{"formula": "oxygen vacancy with incorporated sulfur near the interface between amorphous SiO₂ and the amorphous InGaZnO₄ beneath it", "case": "d_int = 0.8 Å (in a-InGaZnO₄, from interface #1)", "xc": "hybrid DFT (HSE06)", "remark": "one site in one model; the passivant doesn't stay bonded at the defect; its depth differs with its charge; this method missed its lab check", "isotropic S-33 hyperfine coupling of the atom with the most spin (charge state +5) [MHz]": 41.5}